| Compound | Space group | System | Theory | Remark | Result |
|---|---|---|---|---|---|
| GaBPSb | P3m1, no. 156 | +1.6% biaxial strain in the (10-10) plane, other dimensions held | PET-MAD-S 1.6 (machine-learned potential) | - | strain energy 6.883 meV atom⁻¹; average in-plane stress (tensile positive) 3.428 GPa |
| Sr2HfTiO6 | Pmm2 | +3% biaxial strain in the (100) plane, other dimensions held | GGA-PBEsol | doubtful | strain energy 22.53 meV atom⁻¹ |
| HfS2 | - | freestanding sheet, +2.25% biaxial strain in its plane | SevenNet-0 (machine-learned potential) | - | strain energy 9.907 meV atom⁻¹; avg. in-plane σ_2D (tension > 0) 1.768 N/m |
| Mg6ZnS7 | R-3m | +2% uniaxial strain along [0001], other dimensions held | PET-OMat-S+D3(BJ) (machine-learned potential) | - | strain energy 3.152 meV atom⁻¹; axial stress under uniaxial loading (tensile positive) 2.984 GPa |
| KYF4 | R-3m, no. 166 | +3% shear strain between [0001] and [1-100] | LDA | - | strain energy 1.262 meV atom⁻¹; shear stress component 0.967 GPa |
| RbAu | Pm-3m, no. 221 | -4.5% biaxial strain in the (001) plane | GGA-PBE | - | strain energy 11.70 meV atom⁻¹; average in-plane stress (tensile positive) -1.126 GPa |
| ordered In0.25Ga0.75P0.25As0.75 | Pm, no. 6 | -1.5% uniaxial strain along [010] | MACE-MPA-0+D3(BJ) (machine-learned potential) | - | strain energy 1.425 meV atom⁻¹; axial stress under uniaxial loading (tensile positive) -1.298 GPa |
| InGaNAs | P3m1, no. 156 | -1% biaxial strain in the (11-20) plane | MACE-MPA-0 (machine-learned potential) | - | strain energy 1.486 meV atom⁻¹; average in-plane stress (tensile positive) -1.231 GPa |
| ScVC2 | R-3m | +0.75% biaxial strain in the (0001) plane | PET-MAD-S 1.6 (machine-learned potential) | - | strain energy 1.792 meV atom⁻¹; average in-plane stress (tensile positive) 3.618 GPa |
| W2MoS3Se3 | Cm, no. 8 | +1.5% biaxial strain in the (001) plane, other dimensions held | optB88-vdW | - | strain energy 6.814 meV atom⁻¹; average in-plane stress (tensile positive) 3.535 GPa |
| ordered Mg0.75Zn0.25O | Pm-3m, no. 221 | +2% biaxial strain in the (001) plane, other dimensions held | PET-OMat-S (machine-learned potential) | - | strain energy 7.945 meV atom⁻¹; average in-plane stress (tensile positive) 6.141 GPa |
| YCo5 | P6/mmm, no. 191 | -0.5% biaxial strain in the (0001) plane | SevenNet-l3i5 (machine-learned potential) | - | strain energy 0.446 meV atom⁻¹; average in-plane stress (tensile positive) -1.042 GPa |
| ordered Ga0.5Al0.5P | P-4m2, no. 115 | +3% uniaxial strain along [100], other dimensions held | GGA-PBEsol | - | strain energy 8.316 meV atom⁻¹; axial stress under uniaxial loading (tensile positive) 4.446 GPa |
| ZrMoN2 | P-3m1, no. 164 | +1% biaxial strain in the (0001) plane | SevenNet-0 (machine-learned potential) | - | strain energy 2.978 meV atom⁻¹; average in-plane stress (tensile positive) 4.255 GPa |
| zinc-blende CdS | F-43m, no. 216 | +1.5% biaxial strain in the (111) plane, other dimensions held | GGA-PBEsol | - | strain energy 4.023 meV atom⁻¹; average in-plane stress (tensile positive) 1.997 GPa |
| ordered W0.5Mo0.5Se2 | Pmma, no. 51 | +2% biaxial strain in the (100) plane | PBE+D3(BJ) | - | strain energy 10.46 meV atom⁻¹; average in-plane stress (tensile positive) 4.203 GPa |